DFT results

crystal  space group  functional  result
NaGaSnO4  P21/m  r2SCAN  net moment 0.00 μB/atom
rhombohedral PbZrO3  #161  r2SCAN, for one domain at 0 K  size of the longitudinal piezoelectric coefficient d along c 26.1 pC/N
ZrPdBi  #216  r2SCAN  volume 23.0 Å³/atom
Ti2Mo3Si3  #87  r2SCAN+rVV10, from the Fermi surface  mean plasma frequency 2.57 eV